First-principles data

Task: estimate the PBEsol result for Sc$_6$YInO$_{12}$ (R$\bar{3}$).
Answer: total (electronic + ionic) dielectric constant 16

Q: What does r2SCAN give for Li2O (P42/mnm) (-2.4% biaxial strain in the (110) plane)?
A: The total (electronic + ionic) dielectric constant is 7.
Experimentally, unstrained Li2O (Fm-3m) has a static permittivity of 6 (at 7-15 GHz, before irradiation, microwave cavity perturbation).

Task: estimate the PBEsol result for LuInTa$_2$O$_8$ (Cm).
Answer: total (electronic + ionic) dielectric constant 16

Q: What does PBEsol give for half-Heusler TiPdGe?
A: The total (electronic + ionic) dielectric constant is 26.

Q: What does PBEsol give for Lu2O2Te (P-3m1) (on the lattice of Lu2O2Se) (remark: doubtful)?
A: The total (electronic + ionic) dielectric constant is 13.

Q: What does r2SCAN give for MgAl$_2$SnO$_6$ (R3) (+1.5% biaxial strain in the (0001) plane)?
A: The total (electronic + ionic) dielectric constant is 11.

Task: estimate the PBEsol result for Hf$_2$N$_2$Se (Immm).
Answer: total (electronic + ionic) dielectric constant 26

Q: What does PBEsol give for BiGaO$_3$ (Cm) (at 12 GPa)?
A: The total (electronic + ionic) dielectric constant is 140.